Within r2SCAN+rVV10 on rescaled rev-vdW-DF2 geometries, substitutional Sc at the Pt site 4.0 Å below the Si-terminated PtSi(011) surface (axes b < a < c) (remark: the same calculation in rev-vdW-DF2 missed its lab check on pure metals) is found to have a substitution energy of Sc for Pt relative to bulk Sc and bulk Pt of 0.49 eV. Within r2SCAN, a Ga atom (bonded to 5 O; 2.49 Å from the defect) at interstitial H (charge +1; as a hydroxyl; nearest metals Ga at 2.5 Å, In at 2.6 Å, In at 2.8 Å, In at 3.1 Å and In at 3.3 Å) in amorphous In-Ga-Zn oxide (In:Ga:Zn = 3:2:1) (remark: not checked against measurements; a learned potential made the glass; without the cell's charged background, about 0.2 eV higher per unit of positive charge; with the core hole its sign may differ) is found to have an initial-state Ga 1s core-level shift (CLS) from the mean Ga binding energy in the defect-free film of 0.17 eV and an initial-state chemical shift of the Ga 1s XPS binding energy from the same atom's defect-free value of 0.28 eV. The complex formed by aluminum at the zirconium position and lanthanum at the hafnium position (Al_Zr–La_Hf) in ordered Hf0.5Zr0.5O2 [Pc, no. 7] (polar orthorhombic phase, Hf and Zr in alternate (001) planes, charge -1, spin 1/2, about C1 symmetry, nucleus: Al with 5 O at 1.84 to 1.99 Å, part of the defect, 1.88 Å from the atom with the most spin) was studied in DD-PBE0 on HSE06 geometries (remark: this charge is never the stable one), where its quadrupole coupling constant C_Q(²⁷Al) equals 3.76 MHz and its net spin within the atom's Voronoi cell equals -0.005 electrons. Within HISS + transition-state theory with r2SCAN prefactors, the F_O defect in a-In-Ga-Zn-O with a cation ratio of In:Ga:Zn = 2:3:1 (mean over sites) (remark: a learned potential made the glass; not checked against measurements; a lower hop is often missed; one hop doesn't show how mobile it is) is found to have a log10(rate/s⁻¹) of the lowest-barrier F hop to a new site, q = +1, T = 100 °C of -9.8, a log10(rate/s⁻¹) of the lowest-barrier F hop to a new site, q = +1, T = 250 °C of -3.2 and a log10(rate/s⁻¹) of the lowest-barrier F hop to a new site, q = +1, T = 400 °C of 0.4. Within LAK on r2SCAN geometries, an O atom (bonded to 3 In and 1 Ga; 2.88 Å from the defect) at interstitial H (charge -1; as H on metal; nearest metals Zn at 1.6 Å, In at 1.9 Å, Ga at 2.8 Å, In at 2.9 Å and Ga at 3.0 Å) in amorphous In-Ga-Zn-O (In:Ga:Zn = 4:1:1) (remark: such values missed their lab check; a learned potential made the glass; usually not the lowest form at this charge; includes a lasting rearrangement of the glass) is found to have a ¹⁷O quadrupole coupling constant (C_Q) of 3.37 MHz. Within r2SCAN ΔSCF on r2SCAN+rVV10 geometries, an O atom (in a molecule with no bond to the surface; bonded to C and Si) of intact adsorbed SiMe3(OEt) on Ru(0001) with a quarter monolayer of atomic oxygen adsorbed at hcp hollows in a (2×2) arrangement (coverage 0.99 per nm²) (remark: not checked against measurements) is found to have a core-level O 1s binding-energy shift (relative to O bonded to C and Si in gaseous SiMe3(OEt), after adding the adsorbate-free surface's work function) of -0.38 eV, an initial-state part of the O 1s shift (relative to O bonded to C and Si in gaseous SiMe3(OEt), after adding the adsorbate-free surface's work function) of 1.52 eV and a final-state (screening) part of the O 1s shift (relative to O bonded to C and Si in gaseous SiMe3(OEt), after adding the adsorbate-free surface's work function) of -1.90 eV. the aqueous cleavage of the Si-O bond of Si(OH)3-OH by OH⁻ (6 further explicit waters, etchant at 1 mol/L, associative path) was studied in ωB97M-V/C-PCM//B3LYP-D4 (remark: this method missed its lab check), where its relative Gibbs energy of the pre-reactive complex (25 °C, separated reactants as zero) equals -18.3 kJ/mol, its ΔG‡(TS1) vs. separated reactants (Si–O formation + H transfer, 25 °C) equals 34.0 kJ/mol, its ΔG(separated reactants → intermediate adduct) at 25 °C equals 6.1 kJ/mol, its free energy of the second transition state (Si–O bond breaking and hydrogen transfer) with respect to the isolated reactants at 25 °C equals 35.6 kJ/mol and its ΔG(separated reactants → product complex) at 25 °C equals -18.6 kJ/mol. Rh in place of one Si atom in the top plane of the Si-terminated Mo3Si(110) surface was studied in rev-vdW-DF2, where its signed vertical distance of Rh above the clean slab's top atoms equals 0.21 angstrom, its deviation of the rhodium atom from the regular lattice position equals 0.24 angstrom, its Rh–Mo nearest-neighbour distance equals 2.64 angstrom, its QTAIM charge of Rh equals -0.64 e and its maximum relaxation distance of any host atom equals 0.10 angstrom. Within r2SCAN+rVV10, pyridine adsorbed on fluorinated anatase TiO2(001), with 4.7 terminal F per nm² (coverage 0.78 per nm², intact) (remark: the real surface's reconstruction is left out) is found to have an adsorption-induced deformation energy of the surface of 0.71 eV, a deformation energy of the adsorbate of 0.03 eV, an adsorbate-surface interaction energy E_int at the adsorbed geometry of -2.20 eV and a nonlocal dispersion contribution to the adsorption energy of -0.36 eV. Within ωB97M-V/SMD//B3LYP-D4, the aqueous cleavage of the Ge-Ge bond of Ge(OH)2-Ge on an edge of a ten-atom cage cut from germanium and capped with H, as on a (100) face (a cluster model of germanium) by HF2⁻ (3 further explicit waters, etchant at 1 mol/L, associative path) (remark: this method missed its lab check) is found to have an electronic energy of the pre-reaction complex with respect to the separated reactants of -52.4 kJ/mol, a relative electronic energy of TS1 (Ge–F formation and H transfer, separated reactants set to zero) of -27.3 kJ/mol, a ΔE_el (separated reactants → INT1 adduct) of -42.2 kJ/mol, a ΔE_TS2 vs. isolated reactants, Ge-Ge scission + H transfer of 39.6 kJ/mol, a ΔE_elec of INT2 (bond broken, new group on the center) vs. separated reactants of 29.1 kJ/mol and an electronic energy of the third transition state (2 hydrogen transfers) with respect to the isolated reactants of 58.6 kJ/mol. Within RPBE//r2SCAN+rVV10, the reaction Ga* + 3 F* + HBr(g) → Ga vacancy + GaF2Br(g) + HF(g) at a top Ga atom (originally bonded to 5 F) on fivefold site on the (01-12) surface of GaF3 (2.01 nm² cell) (remark: r2SCAN+rVV10 missed its lab check on which materials etch) is found to have a ΔE_rxn per atom removed (overall reaction) of 1.73 eV. Within r2SCAN-D4//ωB97X-D3(BJ), gaseous NiMe2(cod) (name: (1,5-cyclooctadiene)dimethylnickel) (remark: not checked against measurements) is found to have an adiabatic ionization energy (rearranged cation) of 5.66 eV and an anion vertical electron detachment energy (VEDE) of 1.79 eV.